First-principles data

Li4MnTiO6 (C2) / r2SCAN+U / effective density of states in the valence band at 300 K 1.4e+20 cm^-3 / VB1–VB2 splitting in the spin channel of the VBM 0.16 eV / energy offset to the valence-band maximum of the other spin channel 0.15 eV